Calculations on Nb2MoIn [P4/mmm] with DFT-r2SCAN yield an unscreened Drude plasma energy of 4.28 eV, a lowest bare plasma energy over all polarisations of 3.20 eV, a first (lowest) plasmon energy of 17.76 eV, a solar absorptance αs (opaque) of 42 %, a luminous transmittance of a 10 nm thick film of 13 % and a hyperbolic bandwidth of 0.00 eV. With r2SCAN+rVV10, we obtain for RbTl₂I₃ [I4/mmm] an average electron effective mass of 0.42 m0. Calculations on Y₃PtSi₃ [C2/m] with DFT-r2SCAN yield a plasma energy of 2.44 eV, a vF,rms of 2.98 ×10⁵ m/s, a ρ0λ product of 26.8 ×10⁻¹⁶ Ω m², a lowest plasma frequency ωp of 2.16 eV, a largest principal plasma frequency of 2.75 eV and a ρλ product along the best axis of 20.5 ×10⁻¹⁶ Ω m². With DFT-r2SCAN, we obtain for Ba₂IrAu₃Sn₄ [P4̄m2] a ratio of absorption cross-section to particle volume for a small sphere suspended in water at wavelengths of 400 to 700 nm of 23 μm²/μm³ and a ratio of absorption cross-section to particle volume for a small sphere suspended in water at wavelengths of 700 to 1350 nm of 5.7 μm²/μm³.